Calculated properties

[r2SCAN+SOC] Ti₅Ge in Cmmm, (010) surface plane, 6.4 Å thick: calculated energy gap = 0.0 eV
[r²SCAN] Fe7Ni3 in C2/m, (100) surface, 18.8 Å film: calculated energy gap = 0.0 eV
[rSCAN] GaAl₃Li₄Se₈ in I4̄m2: calculated energy gap = 2.0 eV
[HSE] CoZrSi in Pnma, (010) surface plane, 3.8 Å thick: calculated energy gap = 0.0 eV
[r2SCAN+D3(BJ)] IrCuK₂H₆ in P3̄m1, (112̄0) surface plane, 5.6 Å thick: calculated energy gap = 2.0 eV
[AM05] Cu₂V in I4/mmm: calculated energy gap = 0.0 eV
[HSE] vanadium monoboride in Pnma, (001) surface plane, 4.3 Å thick: calculated energy gap = 0.0 eV [expt.: bulk VB (Cmcm): band gap 0 eV (metallic, no gap)]
[HISS] CdPb₄S₅ in I4, (110) surface plane, 19.4 Å thick: calculated energy gap = 2.0 eV